r2SCAN meta-GGA gives H on S's site in zinc-blende CdS (F-43m) a distance from the H atom to its nearest neighbour, Cd (charge +1) of 1.93 Å and a displacement of the H atom from the lattice site (charge +1) of 0.73 Å.